First-principles data

Crystal	Space group	Functional	Remark	Result
orthorhombic TiSi(001)/tetragonal ZnSnSb₂(101) stack	-	r²SCAN+rVV10	-	minimum atom–atom distance between film and substrate 2.54 Å; dipole potential step across the interface -0.506 eV
P6/mmm VB2(10-11) on P6322 CaTa4O11(10-12)	-	r²SCAN+rVV10 with HSE06 band edges	this method failed a lab check: a barrier's change between two metals on one substrate	E_c − E_F at the interface 1.44 eV; E_F − E_v at the interface 3.52 eV
hexagonal Hf₅Al₃N(0001)/orthorhombic RuGa₂(001) stack	-	r²SCAN+rVV10	this method failed a lab check: work of separation	work of separation 3.48 J m⁻²
hexagonal La(0001)/cubic Au(100) stack, fit 4	-	r²SCAN+rVV10	-	work of separation 3.27 J m⁻²; minimum atom–atom distance between film and substrate 2.93 Å; contact potential -1.78 eV
hexagonal WB₂(0001)/cubic RuTe₂(111) stack	-	r²SCAN+rVV10 with HSE06 band edges	this method failed a lab check: a barrier's change between two metals on one substrate	E_c − E_F at the interface -0.402 eV; E_F − E_v at the interface 1.10 eV
rhombohedral RbSmO₂(101̄4)/tetragonal Ba₃SiO₅(112) interface	-	r²SCAN+rVV10 with HSE06 band edges	4f levels left out	valence band offset (RbSmO₂ relative to Ba₃SiO₅) -0.416 eV; conduction band offset (RbSmO₂ relative to Ba₃SiO₅) -0.470 eV
Zn3SeS2	Cc	r2SCAN	-	ΔH_f -0.93 eV atom⁻¹
hexagonal Nd(0001)/orthorhombic RuGa₂(010) stack	-	r²SCAN+rVV10 with HSE06 band edges	this method failed a lab check: a barrier's change between two metals on one substrate; 4f levels left out	E_c − E_F at the interface 0.782 eV; E_F − E_v at the interface -0.192 eV
cubic HoRh(110)/tetragonal Ni₂B(101) stack	-	r²SCAN+rVV10	-	work of separation 3.76 J m⁻²; minimum atom–atom distance between film and substrate 2.43 Å; contact potential -1.17 eV
hexagonal Nd(0001)/hexagonal Ti₅Si₃(0001) stack	-	r²SCAN+rVV10	-	work of separation 2.67 J m⁻²; minimum atom–atom distance between film and substrate 2.86 Å; contact potential -1.07 eV
orthorhombic ScAlN₂(100) [wurtzite (11-20)]/hexagonal MoTe₂(0001) stack	-	r²SCAN+rVV10	-	work of separation 0.524 J m⁻²; minimum atom–atom distance between film and substrate 3.10 Å; dipole potential step across the interface -0.983 eV
orthorhombic CuTe(001)/cubic CaO(100) stack	-	r²SCAN+rVV10 with HSE06 band edges	this method failed a lab check: a barrier's change between two metals on one substrate	E_c − E_F at the interface 4.42 eV; E_F − E_v at the interface 0.892 eV